Simulation summary

Calculations on an W atom dissolved interstitially in amorphous TiB2 (relaxed from the largest voids, site-averaged) with DFT-r2SCAN (remark: this method missed its lab check; a learned potential made the glass; the glass settled further at some sites; single hops understate the barrier to diffusion) yield a migration barrier of the lowest-energy single hop, relative to its starting site of 2.57 eV.
Calculations on an extra Hf atom in amorphous Ta40W35Si25 (relaxed from the largest voids, mean over sites) with PBEsol on r2SCAN geometries (remark: the same calculation in r2SCAN missed its lab check; a learned potential made the glass; some hops don't start from their lowest state; single hops understate the barrier to diffusion) yield a migration barrier of the lowest-energy single hop, relative to its starting site of 1.61 eV and an E_sol at the saddle point of the easiest hop, referenced to bulk Hf of 3.15 eV.